Computed values

crystal	symmetry	system	theory	remark	result
ZrMoW₂N₂	Amm2, no. 38	-	PBEsol	without LO-TO splitting	ω_max(Γ) 734 cm-1
ZrZnGa₂	P4/mmm, no. 123	at 1.5 GPa	LDA+SOC	-	average DOS within approximately ±0.2 eV of the Fermi level 0.249 states/eV per atom; average Fermi velocity 8.855 10⁵ m/s